Simulation summary

WC predicts that Cu2AlGaO4 (space group P-3m1) (-3% biaxial strain in the (0001) plane, other dimensions held) has a CBM effective mass of 0.54 m_0.

GGA-PBE gives HfTi₂V₂N₅ (space group Immm) (+1.5% shear deformation between [100] and [001]) an electronic density of states near the Fermi level (within about 0.2 eV) of 0.633 states/eV per atom.

PBE+U predicts that Rb₂TaVO₆ (space group C2/m) has a unit-cell edge length a of 9.525 Å, a unit-cell edge length b of 8.319 Å, a cell length c of 8.238 Å and a β angle of the conventional unit cell of 94.90 degrees.

GGA-PBEsol gives Ca2TiCrO6 (space group P4/mmm) a magnetic moment per atom of 0.20 μ_B/atom.

GGA-PBE gives WMoO4 (space group Cmmm) a density of states at the Fermi energy of 0.301 states/eV per atom.

GGA-PBE predicts that Pd2Ni2SiGe3 (space group Pm) (+2% biaxial strain in the (001) plane, other dimensions held) has an electronic density of states near the Fermi level (within about 0.2 eV) of 0.301 states/eV per atom.

PET-OMat-S (machine-learned potential) predicts that Zr₃CN₂ (space group C2/m) has an atomic volume of 12.4 Å^3/atom.

PBE+U predicts that Li2Y2Mn3O10 (space group I4/mmm) has a magnetic moment per atom of 0.53 μ_B/atom.

r2SCAN meta-GGA predicts that ZrCuSi₂ (space group P4/nmm) has an atomic volume of 15.5 Å^3/atom.

PBE+D3(BJ) predicts that AlPS4 (space group P-42c) has a unit-cell edge length a of 5.682 Å, a cell length c of 8.664 Å, a calculated density of 2.211 g/cc, an average nearest-neighbor distance of 2.099 Å and a shortest distance between aluminum and a neighbouring atom of 2.261 Å.

GGA-PBE predicts that Y3LuO6 (space group R3) (+2.4% biaxial strain in the (0001) plane) has an atomic volume of 14.9 Å^3/atom.

MACE-MPA-0 (machine-learned potential) gives Na6SbAsO8 (space group P23) a lowest zone-center optical phonon frequency (negative if imaginary) of 27.36 1/cm.

MACE-MPA-0 (machine-learned potential) gives Y2CO (space group R-3m) an E_form of -1.82 eV/atom.

rSCAN predicts that YScTa₂O₈ (space group P2) has an atomic volume of 12.2 Å^3/atom.

GGA-PBE predicts that a 2D sheet of InI (under an in-plane biaxial strain of +1.6%) has a direction-averaged hole mass mh (harmonic mean) of 0.256 m_0.

GGA-PBE predicts that ordered Ga₀.₅Al₀.₅P₀.₅Sb₀.₅ (space group R3m) ((0001) biaxial strain, ε∥ = +2%, ε⊥ = 0) has a lowest zone-center optical phonon frequency (negative if imaginary) of 71.79 1/cm.

PET-OMat-S (machine-learned potential) gives Ba2CrMnO6 (space group P-3m1) (-1% biaxial strain in the (0001) plane) an atomic volume of 14.2 Å^3/atom.

LAK gives CuBF₄ (space group Cmcm) a computed band gap of 2.15 eV.

PET-OMAD-S (machine-learned potential) gives HfNbN₂ (space group P6̄m2) an isotropic shear modulus μ (Hill approximation) of 138.7 GPa, a polycrystalline Young's modulus (Hill) of 354.2 GPa, a C11 of 460.6 GPa, a C12 of 166.9 GPa, a C13 of 165.9 GPa and a C33 of 458.8 GPa.

PW91 predicts that ordered Mg₀.₅Cd₀.₂₅Zn₀.₂₅O (space group P4/mmm) (ε_biax = -1.5% in the (100) plane) has a computed band gap of 0.17 eV.

HSE03 predicts that YBiCr₂O₆ (space group R3) (ε_biax = +3.6% in the (0001) plane) has a magnetic moment per atom of 0.60 μ_B/atom.

HSEsol gives GeSi₅ (space group Pmma) (external pressure of 1.5 GPa) a computed lowest direct bandgap of 1.243 eV.

GGA-PBEsol predicts that beta-Si₃N₄ ((0001) biaxial strain, ε∥ = -2.4%, ε⊥ = 0) has an elastic strain energy of 23.37 meV per atom and a direction-averaged in-plane stress σip (positive for tension) of -15.55 GPa.

r2SCAN meta-GGA predicts that hcp Zn (space group P6₃/mmc) has an electronic density of states near the Fermi level (within about 0.2 eV) of 0.233 states/eV per atom and a mean Fermi speed of 11.97 10⁵ m/s.

WC gives ScVGe₄ (space group F222) (remark: doubtful: it includes the strain energy of another functional's geometry) an E_form of -0.37 eV/atom.

GGA-PBEsol gives SnNiPF (space group P4/mmm) (external pressure of 8 GPa) a magnetic moment per atom of 0.17 μ_B/atom.

GGA-PBE gives WSiC2 (space group P63mc) an electronic density of states near the Fermi level (within about 0.2 eV) of 0.369 states/eV per atom.

MACE-MPA-0 (machine-learned potential) predicts that ordered Mg₀.₅Cd₀.₅SnO₃ (space group R3) has an isotropic shear modulus μ (Hill approximation) of 56.49 GPa, a polycrystalline Young's modulus (Hill) of 148.6 GPa, a C11 of 258.4 GPa, a C12 of 120.7 GPa, a C13 of 75.39 GPa and a C33 of 181.8 GPa.

GGA-PBE gives Zr₃Si₂O₁₀ (space group I4/mmm) (external pressure of 1.5 GPa) an atomic volume of 10.0 Å^3/atom.

GGA-PBE gives PdNi3Ge4 (space group Pm) (-2.25% uniaxial strain along [001], other dimensions held) an electronic density of states near the Fermi level (within about 0.2 eV) of 0.306 states/eV per atom, an elastic strain energy of 4.236 meV per atom and a uniaxial tensile stress (negative in compression) of -4.228 GPa.

GGA-PBEsol predicts that MnTe (space group Cmcm) has a unit-cell edge length a of 3.889 Å, a unit-cell edge length b of 7.387 Å, a cell length c of 5.767 Å, a calculated density of 7.318 g/cc, an average nearest-neighbor distance of 2.731 Å and a shortest center-to-vertex distance in the Mn coordination polyhedron of 2.731 Å. When MnTe (hexagonal, P63/mmc) is measured, the density is 6 g/cm³ (298 K).

PBE+D3 predicts that rock-salt LiCl (space group Fm3̄m) has a total (electronic + ionic) dielectric constant of 13.8. As measured, LiCl (Fm-3m) has a static permittivity of 12 (table mostly at 300 K).